Calculated properties

* Al substituting for Mo at the (114)[1-10] symmetric tilt grain boundary in C11b MoSi2, substituting on the most open Mo site, one solute atom per 0.81 nm²: DFT (r2SCAN) (remark: not checked against measurements) segregation energy from a substitutional site in bulk MoSi2 (negative if bound) -1.44 eV
* As atom replacing Si at the coincident-lattice interface between tetragonal MoSi₂(110) and the (001) face of TiN, substituting on the most compressed Si site, one solute atom per 1.06 nm², matched at 6:12 surface cells, rotated by 1.7°, TiN strained by 2.7% and -3.8%: DFT (r2SCAN) (remark: not checked against measurements; an idealized interface, with no sites tried inside the TiN) segregation energy from a substitutional site in bulk MoSi2 (negative if bound) -0.05 eV
* C substituting for Si at the coincidence interface of tetragonal MoSi2(110) with Ru(0001), one solute atom per 1.24 nm², matched at 7:19 surface cells, rotated by 4.2°, Ru strained by 1.6% and 1.3%: RPBE (remark: not checked against measurements; an idealized interface, with no sites tried inside the Ru; the solute relaxes over 1 Å off that site) segregation energy from a substitutional site in bulk MoSi2 (negative if bound) (most stable site) -1.41 eV
* Si-site S at the commensurate MoSi₂(110)/TaN(0001) heterointerface, with tetragonal MoSi₂ and Ta-terminated TaN of WC type, one solute atom per 0.71 nm², matched at 4:9 surface cells, rotated by 0.1°, TaN strained by 2.8% and 2.5%: DFT (PBEsol) (remark: not checked against measurements; an idealized interface, with no sites tried inside the TaN) segregation energy from a substitutional site in bulk MoSi2 (negative if bound) (most stable site) -0.89 eV
* P substituting for Mo at the coincidence interface of tetragonal MoSi₂(110) with β-Si₃N₄(0001), substituting on the most open Mo site, one solute atom per 0.53 nm², matched at 3:1 surface cells, rotated by 29.9°, Si3N4 strained by 3.1% and 2.8%: DFT (r2SCAN) (remark: not checked against measurements; an idealized interface, with no sites tried inside the Si3N4) segregation energy from a substitutional site in bulk MoSi2 (negative if bound) -4.73 eV
* S substituting for Si at the coincidence interface of tetragonal MoSi2(110) with Si-terminated 3C-SiC(111), one solute atom per 0.71 nm², matched at 4:9 surface cells, rotated by 0.1°, SiC strained by -2% and -2.3%: RPBE (remark: not checked against measurements; an idealized interface, with no sites tried inside the SiC) segregation energy from a substitutional site in bulk MoSi2 (negative if bound) (most stable site) -1.86 eV
* C-for-Si substitution at the commensurate interface of tetragonal MoSi₂(110) with two-layer graphene, one solute atom per 0.71 nm², matched at 4:13 surface cells, rotated by 13.9°, graphene strained by 2.1% and 1.8%: r2SCAN+rVV10 (remark: not checked against measurements; an idealized interface, with no sites tried inside the graphene) segregation energy from a substitutional site in bulk MoSi2 (negative if bound) (most stable site) -1.54 eV